Calculated properties

Task: estimate the r2SCAN and r2SCAN+rVV10 result for AgIn₄GaSe₈ (space group P4̄2m, no. 111).
Answer: largest Pockels coefficient 5.59 pm/V, largest n3r 107 pm/V and largest n3r over the permittivity along the field 9.70 pm/V

Q: What does r2SCAN give for cristobalite-type BPO4 (space group I-4)?
A: The largest Pockels coefficient is 0.79 pm/V, the largest n3r is 3.19 pm/V and the largest n3r over the permittivity along the field is 0.67 pm/V.